Calculated properties

When a surface Hf atom (bonded to 6 O, and to O of the adsorbate; 1.8 Å below the adsorbate-free surface's top heavy atom) beside intact adsorbed MoO2Cl2 on hydroxylated m-HfO2(-111) slab with 2.3 singly coordinated and 2.3 bridge-bonded OH groups per nm² of surface (at a coverage of 0.76/nm²) is calculated with HSE06 ΔSCF on r2SCAN+rVV10 geometries (remark: its lab check passed, but had no case like this; its calibration, in a metal, may not carry over; less sure for a transition metal in a compound), the Hf 4f7/2 XPS peak position on a binding-energy scale zeroed at the adsorbate-free surface's vacuum level and calibrated with one measured line is 21.39 eV. We ran r2SCAN ΔSCF on r2SCAN+rVV10 geometries on a Hf atom (in C8H19HfN2; bonded to 2 N and C, and to 2 O of the surface) of the adsorbed product of the step O-Hf(NEt2)3* → O-Hf(NEt2)(NEtCHMe)* + HNEt2 (earlier: Hf(NEt2)4 binds at O-H and loses NEt2 as HNEt2) on α-cristobalite SiO2(101) surface with 4.9 single silanol groups per nm² (at a coverage of 0.61/nm²) (remark: its lab check passed, but had no case like this; its calibration, in a metal, may not carry over; the product may have lower forms; less sure for a transition metal in a compound) and found that its Hf 4f7/2 XPS peak position on a binding-energy scale zeroed at the adsorbate-free surface's vacuum level and calibrated with one measured line is 20.73 eV.